DFT results

r2SCAN molecular dynamics gives the recoil ejection of S from the surface of reconstructed bare m-HfO$_{2}$ (001) doped with S on O sites (2.8 nm⁻²) (outermost surface S, 2-fold coordinated to Hf, one run after a 8.662 eV kick straight out along the normal, lateral cell area 1.06 nm², 0 K) a displacement of S along the outward surface normal after 92.17 fs of 3.52 Å.
r2SCAN molecular dynamics gives the recoil ejection of S from the surface of initially bare Cu(111), then modified (added S: 13.7 per nm²) (kick along the outward normal to the S atom, which has 4 S-Cu bonds to the surface and is outermost, 0.66 nm² cell at 0 K, one trajectory after a recoil of 7.492 eV) a displacement of S along the outward surface normal after 127.1 fs of 3.54 Å.